DFT-LDA gives a neutral missing oxygen atom (site 6 of 6) in Ba₂SrTi₃O₉ [No. 99] (30 atoms per supercell, pure elements as reference) a formation energy of 5.49 eV.
SCC-DFTB (tight binding) predicts that a neutral Si vacancy (site 1 of 2) in R8 Si [R-3] (under -1% of biaxial strain in the (0001) plane, 32-atom cell, from the pure elements) has a formation energy of 2.47 eV.
r²SCAN gives a neutral missing palladium atom (site 1 of 3) in PtPd₅Si₃ [No. 38] (36 atoms per supercell, pure elements as reference) a formation energy of 1.53 eV.
r²SCAN gives a neutral Sn vacancy (site 2 of 2) in SnGe2 [P3m1] (24-atom cell, Ge-rich) a formation energy of 2.26 eV.
MACE-MPA-0 (machine-learned potential) predicts that a neutral vacancy (site 1 of 2) in magnesium (Mg) [No. 166] (27 atoms per supercell, pure elements as reference) has a formation energy of 0.83 eV.
GGA-PBEsol gives neutral nitrogen in an interstitial position in Ni₂Al₅ [No. 194] (supercell of 28 atoms, under nickel-rich conditions) a formation energy of -0.54 eV.
r²SCAN gives a neutral missing sulfur atom (site 3 of 5) in a sheet of W₂MoS₅Se (27 atoms per supercell, pure elements as reference) a formation energy of 3.10 eV.
GGA-PBEsol predicts that a neutral missing oxygen atom (2-fold site) in titanium dioxide (TiO₂) [No. 62] (supercell of 24 atoms, under oxygen-rich conditions) (remark: doubtful: it includes the strain energy of another functional's geometry) has a formation energy of 6.01 eV.
PET-OMat-S (machine-learned potential) gives a neutral gallium antisite on the arsenic site (site 2 of 3) in ordered Ga₀.₅Al₀.₅P₀.₂₅As₀.₇₅ [No. 1] (32 atoms per supercell, pure elements as reference) a formation energy of 2.22 eV.
PET-OMat-S (machine-learned potential) gives neutral copper in an interstitial position in CuAu-ordered GaP₀.₅As₀.₅ (32 atoms per supercell, pure elements as reference) a formation energy of 1.52 eV.
GGA-PBEsol predicts that a neutral missing zinc atom (next to 3 S and 1 Se) in Cd₃Zn₃S₅Se [No. 156] (36 atoms per supercell, pure elements as reference) has a formation energy of 3.79 eV.
MACE-MPA-0 (machine-learned potential) gives a neutral missing oxygen atom (next to 1 Cd and 3 Zn) in CdZn₂O₃ [No. 186] (36 atoms per supercell, pure elements as reference) a formation energy of 3.80 eV.